Simulation summary

Ce3CoSn [Pm-3m] was studied in optB86b-vdW+U, where its mean atomic volume equals 26 Å³/atom.
BaAgBiSe3 [P2_1/m] was studied in DFT-r2SCAN, where its cell length a equals 8.825 angstrom, its lattice constant b equals 4.323 angstrom, its c lattice constant equals 9.528 angstrom, its mass density equals 6.531 g/cm³, its mean nearest-neighbour distance equals 2.889 angstrom and its cell angle beta (conventional cell) equals 104.8 deg.
Within DFT-r2SCAN, NiCu4 [I4/m] (+1.2% (001) biaxial strain) is found to have a mean atomic volume of 11 Å³/atom.
Within DFT-r2SCAN, LiMgCuSn [F-43m] is found to have a mass density of 5.373 g/cm³, a mean nearest-neighbour distance of 2.778 angstrom, a cell length a of 6.415 angstrom and a mean bond length between the Cu site and its 8 nearest neighbours of 2.778 angstrom.
Si3C [Imm2] (-3% (001) biaxial strain) was studied in DFT-PBEsol (remark: without LO-TO splitting), where its top zone-centre optical mode equals 694 1/cm.
Within DFT-PBEsol, W2RuNi [I4/mmm] is found to have a directionally averaged resistivity–mean free path product of 8.771 10⁻¹⁶ Ω m², a product of resistivity and electron mean free path in the ab plane of 8.165 10⁻¹⁶ Ω m², a ρλ along the c-axis of 10.30 10⁻¹⁶ Ω m², a Poisson's ratio (Voigt–Reuss–Hill average) of 0.304, a longitudinal wave velocity of the polycrystalline aggregate of 5.576 km s⁻¹ and a polycrystalline transverse sound velocity of 2.958 km s⁻¹.
Nb5Mo [P4/mmm] was studied in PET-MAD-S 1.6 (machine-learned potential), where its wavenumber of the lowest-lying optical phonon at the Brillouin zone centre (negative if imaginary) equals 60.06 1/cm.
Within DFT-HSE06, Cd2Si [Fm-3m] is found to have a wavenumber of the lowest-lying optical phonon at the Brillouin zone centre (negative if imaginary) of 104.5 1/cm.